First-principles data

compound & case & theory & remark & result \\
\hline
8-formula-unit anatase TiO₂ cell containing 1 Pb_Ti and 1 oxygen vacancy (V_O) & lowest in energy of the arrangements tried, relaxed to σij = 0, Cm space group & r2SCAN+rVV10 & not checked against measurements; the anatase cell is partly reconstructed & effective co-ordination number of lead 4.9; largest lead shift from the ideal position 1.03 Å; largest oxygen shift from the ideal position 0.87 Å \\
Pb-substituted m-phase HfO₂ (P21/c) with a Pb cation fraction of 9.38% and a compensating O-vacancy fraction of 4.69% & 0 GPa, Hf₂₉Pb₃O₆₁ quasirandom supercell, single configuration & r2SCAN+rVV10 & - & ECN(Pb) 4.8; mean bond distance of Pb to its bonded neighbours 2.377 Å; ECN(Hf) 6.4; mean bond distance of Hf to its bonded neighbours 2.117 Å; ECN(O) 3.3; mean bond distance of O to its bonded neighbours 2.123 Å \\